DFT results

crystal  case  theory  remark  result
interstitial O near the a-HfO₂/a-SiO₂ interface  0.3 Å from interface 2 in a-HfO₂, bonded to 2 O for q = +2 and to 1 Hf + 1 Si for q = -2  hybrid DFT (HSE06)  one site in one model  net spin polarization N↑ − N↓ in charge state 0 0.00 Bohr magnetons; shortest bond length of the O atom, to O, charge state 0 1.442 Å; net atomic charge on the O atom from IAO population analysis, charge state 0 -0.44 e
interstitial H near the Si₃N₄/Si(001) interface  depth 1.6 Å in Si (interface 2), bonded to 2 Si in charge state +1 and to 1 Si in charge state -1  hybrid DFT (HSE06)  one site in one model  net spin polarization N↑ − N↓ in charge state 0 1 Bohr magnetons; shortest bond distance from the H atom, to a neighbouring Si, charge state 0 1.563 Å; net atomic charge on the H atom from IAO population analysis, charge state 0 -0.14 e; max. Hirshfeld spin per atom (Si, q = 0) 0.33 Bohr magnetons
O on Te's site in free-standing monolayer 2H-MoTe2  -  hybrid DFT (HSE06)  such sites, shapes and spins missed their lab check  total magnetic moment (spin only) in charge state 0 0.0 Bohr magnetons; shortest O–Mo bond length, charge state 0 2.04 Å; net atomic charge of O from Bader analysis, charge state 0 -1.13 e; shortest O–Mo bond length, charge state -1 2.04 Å; net atomic charge of O from Bader analysis, charge state -1 -1.12 e
oxygen vacancy complexed with NH in the vicinity of the SiO₂/InGaZnO₄ interface (both amorphous, model 2)  1.2 Å from interface 1 on the amorphous InGaZnO₄ side  hybrid DFT (HSE06)  one site in one model  net spin polarization N↑ − N↓ in charge state +1 1 Bohr magnetons; max. Hirshfeld spin per atom (N, q = +1) 0.73 Bohr magnetons
Si-rich a-SiN:H (13% H) containing one added Cu atom  q = +1 e, averaged over the simulation cells  DFT (r2SCAN)  the glass is a bond-switching model  net magnetic moment (spin) before the hop 0 Bohr magnetons; Cu nearest-neighbor distance before migration 1.96 Å; strain energy of the glass in the initial state of migration 0.52 eV
Nb on Mo's site in free-standing monolayer MoS2 (2H) under 2% biaxial tension  -  hybrid DFT (HSE06)  such sites, shapes and spins missed their lab check  total magnetic moment (spin only) in charge state -1 0.0 Bohr magnetons; shortest Nb–S bond length, charge state -1 2.45 Å; net atomic charge of Nb from Bader analysis, charge state -1 1.74 e
an O vacancy with added NH near the interface of amorphous Al2O3 on amorphous InGaZnO4  1.5 Å into the amorphous InGaZnO4 from interface 1  hybrid DFT (HSE06)  one site in one model  net spin polarization N↑ − N↓ in charge state +2 0.00 Bohr magnetons
Mo_Zr in free-standing monolayer 1T-ZrSe₂  -  hybrid DFT (HSE06)  such sites, shapes and spins missed their lab check  total magnetic moment (spin only) in charge state 0 2 Bohr magnetons; shortest Mo–Se bond length, charge state 0 2.58 Å; net atomic charge of Mo from Bader analysis, charge state 0 1.35 e; total magnetic moment (spin only) in charge state -1 3 Bohr magnetons; shortest Mo–Se bond length, charge state -1 2.66 Å; net atomic charge of Mo from Bader analysis, charge state -1 1.20 e
W adsorbed on free-standing single-layer h-BN  -  hybrid DFT (HSE06)  such sites, shapes and spins missed their lab check  total magnetic moment (spin only) in charge state +1 5 Bohr magnetons; shortest W–N bond length, charge state +1 2.15 Å; net atomic charge of W from Bader analysis, charge state +1 0.75 e; total magnetic moment (spin only) in charge state 0 6 Bohr magnetons; shortest W–B bond length, charge state 0 3.36 Å; net atomic charge of W from Bader analysis, charge state 0 0.04 e
H_i near the SiO₂/Si₀.₇₅Ge₀.₂₅(110) interface, Si₀.₇₅Ge₀.₂₅ strained to Si  0.6 Å into the Si0.75Ge0.25 from interface 2, bonded to 1 O at charge +1, bonded to 1 Si at charge -1  hybrid DFT (HSE06)  one site in one model; its depth differs with its charge  net spin polarization N↑ − N↓ in charge state +1 0.00 Bohr magnetons; shortest bond distance from the H atom, to a neighbouring O, charge state +1 0.973 Å; net atomic charge on the H atom from IAO population analysis, charge state +1 0.44 e
O vacancy with extra NH, near the a-HfO₂/a-InGaZn₄O₇ interface  0.2 Å from interface 1 on the amorphous HfO₂ side  hybrid DFT (HSE06)  one site in one model; the passivant doesn't stay bonded at the defect  net spin polarization N↑ − N↓ in charge state +3 1 Bohr magnetons; max. Hirshfeld spin per atom (N, q = +3) 0.57 Bohr magnetons
an N dangling bond (backed by two Si and one Ga) near the interface of Si3N4 on the polar faces of GaN  1.4 Å into the amorphous Si3N4 from interface 1, the Ga face, (0001), of GaN against Si3N4  hybrid DFT (HSE06)  one site in one model  net spin polarization N↑ − N↓ in charge state 0 1 Bohr magnetons; shortest bond distance from the N atom, to a neighbouring Si, charge state 0 1.778 Å; net atomic charge on the N atom from IAO population analysis, charge state 0 -0.68 e; max. Hirshfeld spin per atom (N, q = 0) 0.66 Bohr magnetons